DFT results

formula; space group; experiment; theory; remark; K0 [GPa]
Co3In2W; P4/mmm; -; HSE06; -; 179
MgRhSc; P-62m; -; MACE-MPA-0 (machine-learned potential); -; 90
MgO8S2Sr; R-3; -; MACE-MPA-0 (machine-learned potential); -; 52
InGaAlN3; Cmc21; -; PET-MAD-S 1.6 (machine-learned potential); -; 177
As3Ga2In2Sb; Amm2; -; HSE06; -; 58
HfMgZn6; P4/mmm; -; PET-OMat-S (machine-learned potential); -; 75
AsBaO3; Fm-3m; -; MACE-MPA-0 (machine-learned potential); -; 142
AsISe; P3m1; -; PET-OMat-S+D3(BJ) (machine-learned potential); -; 25
NaOSY; R-3m; -; SevenNet-l3i5 (machine-learned potential); -; 55
MnTa2Ti3; R-3m; -; PBEsol; -; 173
S2Se4Sn3; P3m1; -; SevenNet-l3i5+D3(BJ) (machine-learned potential); -; 30
MoNb2Ta3W6; Immm; -; PBEsol; -; 267
Br2K2ORb2; I4/mmm; -; MACE-MPA-0 (machine-learned potential); -; 15
AlIn3O4; Amm2; -; PBEsol; -; 96
Hf2N3Y; P-3m1; -; PBEsol; -; 243
HIrS2; R3m; -; MACE-MPA-0 (machine-learned potential); doubtful: it relaxed to a cell whose proportions differ from the given one's by over 8%; 41
chalcopyrite copper gallium sulfide; -; bulk modulus = 96 GPa (gallite, isothermal, static compression); PET-OMAD-S (machine-learned potential); -; 83
BeCu2SiTe4; I-42m; -; PBEsol; -; 62
CoPd8; I4/mmm; -; r2SCAN; -; 180
AgInMgSe3; Cm; -; MACE-MPA-0 (machine-learned potential); -; 42
AsBe2P3Si2; C2; -; r2SCAN; -; 96
CCoCuLa2; P4/mmm; -; PBEsol; -; 97
CdN2Ti; R-3m; -; LDA; -; 223
BaCuPdSi; R3m; -; PBEsol; -; 67
Sb2SiZn; I-42d; -; PET-OMAD-S (machine-learned potential); -; 52
BaCaSn; P4/nmm; -; PBEsol; -; 29
Ca4Ag; I4/m; -; LDA; -; 24
Hf2TiMoN4; P2/m; -; PBEsol; -; 297
Ru5Pb3; Cmmm; -; PBEsol; -; 186
Br6LiNaSn2; R3; -; PBEsol; -; 18
IrRu; Pmma; -; PBEsol; -; 373
As2Be2Mg; P-3m1; -; PET-OMAD-S (machine-learned potential); -; 78